- Hf(OH)3-OHf(OH)3 cluster model of HfO2 at the second transition state of Hf–O cleavage by F⁻(aq), 6 further explicit waters, etchant at 1 mol/L, a path on which the metal first binds the new group; at this point: Hf-O breaks: B3LYP-D4/C-PCM Hf-O distance (bond to the leaving group) 2.979 Å, magnitude of the imaginary frequency 72 cm-1